Calculations on tetragonal TaW2 [I4/mmm, tetragonal] (lattice parameters set to TaNi2 values) with PBE yield a calculated band-gap energy of 0.0 eV.

With MACE-MPA-0 (machine-learned potential), we obtain for rhombohedral aluminum carbide [R-3m, rhombohedral] (uniaxial strain ε = +2.4% along [1-100]) an energy relative to the unstrained structure of 4.280 meV atom⁻¹ and a uniaxial stress σ (positive in tension) of 4.963 GPa.

With PET-OMat-S (machine-learned potential), we obtain for rhombohedral TiNb3Ru8Al4 [R-3m, rhombohedral] ((0001) in-plane biaxial strain of +2.4%, no out-of-plane cell relaxation) an energy relative to the unstrained structure of 24.98 meV atom⁻¹ and a direction-averaged in-plane stress σ_ip (positive for tension) of 10.74 GPa.

With PBEsol, we obtain for tetragonal Cs2SnBrClI4 [I4mm, tetragonal] ((001)-plane biaxial strain: +3%) a m_e* of 0.29 m₀.

With SevenNet-l3i5 (machine-learned potential), we obtain for trigonal YScAlN3 [P3m1, trigonal] (remark: without LO-TO splitting) a top zone-centre optical mode of 701 cm⁻¹.

Calculations on W2MoS3Se3 [Cm] (-1.6% biaxial strain in the (001) plane) with PBE+D3(BJ) yield a first-shell Se bond distance (max.) of 2.538 Å and an ε_⊥ (normal to the (001) plane) of 0.444 %.

With PBE, we obtain for ZrSi6C7 [I-4m2] a m_e* of 1.51 m₀.

With PET-MAD-S 1.6 (machine-learned potential), we obtain for a two-dimensional (2D) nanosheet of zirconium disulfide a lowest zone-centre optic mode frequency (negative when imaginary) of 164.5 cm⁻¹.